Computed values

Task: estimate the r2SCAN meta-GGA result for a dilute Nb impurity in vanadium carbide V2C (#164).
Answer: solution energy of Nb on the V site 0.13 eV, solution energy of Nb on the V site at saturation 0.45 eV, ΔV per Nb-for-V substitution 5.1 Å^3 and solute–vacancy binding energy of Nb substituting for V 0.35 eV

Task: estimate the r2SCAN meta-GGA result for InTiS2 (R-3m).
Answer: cell volume per atom 21.4 Å^3/atom

Task: estimate the r2SCANh result for HfGe7Si16S48 (#5).
Answer: bandgap calculated with spin–orbit coupling (SOC) 2.74 eV, theoretical density 2.68 g/cc and formation energy with respect to competing phases 83 meV atom⁻¹

Task: estimate the r2SCAN+rVV10 result for La3Si2O (P-1).
Answer: cell volume per atom 25.2 Å^3/atom

Task: estimate the the study of a defect (r2SCAN, against HSE06's band edges) result for a substitutional Sb impurity at the Te site (Sb_Te) in chalcopyrite CuAlTe2.
Answer: E_f(defect) at EF = (EV + EC)/2 for the most favorable chemical potentials 0.41 eV

Q: What does HSE06 hybrid DFT give for the potassium lanthanum copper telluride KLaCuTe4 (#129)?
A: The calculated energy gap is 0.00 eV.

Q: What does HSE06 hybrid DFT give for the calcium gallium nitride Ca6GaN5 (#193)?
A: The calculated energy gap is 1.63 eV.

Q: What does r2SCAN meta-GGA give for the double perovskite Sr2CaTeO6 (10-2) surface (remark: perhaps lowered by a distortion)?
A: The γ_surf is 1.29 J/m2.